Calculated properties

We ran HSE06 on free-standing 2H-MoTe$_{2}$ monolayer containing Cr_Mo beside V_Te (remark: a hybrid suits the metal reservoir poorly; a lower bound, as the guest's own compounds aren't counted; not checked against measurements) and found that its formation energy when neutral (Mo-rich, with Cr from bcc Cr) is 2.24 eV and its formation energy when neutral (Te-rich, with Cr from bcc Cr) is 1.74 eV. We ran HSE06 on Mn on W's site in free-standing monolayer 2H-WSe2 (remark: a hybrid suits the metal reservoir poorly; a lower bound, as the guest's own compounds aren't counted; not checked against measurements) and found that its formation energy when neutral (W-rich, with Mn from α-Mn) is 2.01 eV and its formation energy when neutral (Se-rich, with Mn from α-Mn) is 0.07 eV. We ran HSE06 on substitutional O on the S site in a freestanding pentagonal PdS$_{2}$ monolayer (remark: a hybrid suits the metal reservoir poorly; a lower bound, as the guest's own compounds aren't counted; not checked against measurements) and found that its formation energy when neutral (S-rich, with O from O2 gas) is 0.05 eV and its formation energy when neutral (Pd-rich, with O from O2 gas) is -0.59 eV. We ran rev-vdW-DF2 on Mo-site Cr in free-standing 2H-MoS$_{2}$ single layer (remark: a lower bound, as the guest's own compounds aren't counted; not checked against measurements) and found that its formation energy when neutral (Mo-rich, with Cr from bcc Cr) is 0.77 eV and its formation energy when neutral (S-rich, with Cr from bcc Cr) is -1.91 eV. When Re_Zr defect in a free-standing 1T-ZrS$_{2}$ monolayer is calculated with rev-vdW-DF2 (remark: a lower bound, as the guest's own compounds aren't counted; not checked against measurements), the formation energy when neutral (Zr-rich, with Re from hcp Re) is 4.83 eV and the formation energy when neutral (S-rich, with Re from hcp Re) is 0.13 eV. When Zn on In's site in free-standing monolayer InSe is calculated with rev-vdW-DF2 (remark: a lower bound, as the guest's own compounds aren't counted; not checked against measurements), the formation energy when neutral (In-rich, with Zn from hcp Zn) is 0.72 eV and the formation energy when neutral (Se-rich, with Zn from hcp Zn) is -0.17 eV. When N on Se's site in free-standing monolayer MoSSe (Janus 2H) is calculated with r2SCAN+rVV10 (remark: not checked against measurements), the formation energy when neutral (from N2 gas and solid Se) is 1.31 eV. When Se-site N in free-standing 2H-MoSe$_{2}$ single layer is calculated with HSE06 (remark: not checked against measurements), the formation energy when neutral (from N2 gas and solid Se) is 1.89 eV. When Nb on W's site in free-standing monolayer 2H-WS2 is calculated with HSE06 (remark: a lower bound, as the guest's own compounds aren't counted; not checked against measurements), the formation energy when neutral (W-rich, with Nb from bcc Nb) is -0.55 eV and the formation energy when neutral (S-rich, with Nb from bcc Nb) is -3.29 eV. When N_Se defect in a free-standing 1T-SnSe$_{2}$ monolayer is calculated with HSE06 (remark: a lower bound, as the guest's own compounds aren't counted; not checked against measurements), the formation energy when neutral (Sn-rich, with N from N2 gas) is 2.44 eV and the formation energy when neutral (Se-rich, with N from N2 gas) is 3.05 eV. We ran rev-vdW-DF2 on Te_Se defect in a free-standing 1T-HfSe$_{2}$ monolayer (remark: not checked against measurements) and found that its formation energy when neutral (from solid Te and solid Se) is 0.84 eV. When an adatom of H on free-standing monolayer GeS (puckered) is calculated with HSE06 (remark: not checked against measurements), the formation energy when neutral (from H2 gas) is 1.23 eV. We ran rev-vdW-DF2 on an adatom of W on free-standing monolayer WSi2N4 (remark: not checked against measurements) and found that its formation energy when neutral (from bcc W) is 8.37 eV. We ran rev-vdW-DF2 on ZrNCl (β form, freestanding monolayer) with Re in place of one Zr atom (remark: depends on the cell's size; a carrier spreads over the cell; not checked against measurements) and found that its formation energy when neutral (from hcp Re and hcp Zr) is 6.95 eV. We ran HSE06 on Cl on Se's site in free-standing monolayer GaSe (remark: not checked against measurements) and found that its formation energy when neutral (from Cl2 gas and solid Se) is 1.12 eV. We ran rev-vdW-DF2 on Na_Sn defect in a free-standing 1T-SnS$_{2}$ monolayer (remark: the same atoms are lower as another defect; a lower bound, as the guest's own compounds aren't counted; not checked against measurements) and found that its formation energy when neutral (Sn-rich, with Na from bcc Na) is 1.82 eV and its formation energy when neutral (S-rich, with Na from bcc Na) is 0.71 eV.